- La2PtAl (R3m): MACE-MPA-0 (machine-learned potential) formation enthalpy -0.73 eV per atom
- CaPt2AlGe (P4/nmm): MACE-MPA-0 (machine-learned potential) formation enthalpy -0.93 eV per atom
- TaNi2Te3 (P2_1/m): HSE06+D3(BJ) (remark: doubtful: it includes the strain energy of another functional's geometry) formation enthalpy -0.41 eV per atom
- Magnéli phase Ti6O11: OFR2 (remark: doubtful: it includes the strain energy of another functional's geometry) formation enthalpy -3.16 eV per atom; vs measured: formation enthalpy = -5248.1 kJ/mol (298 K)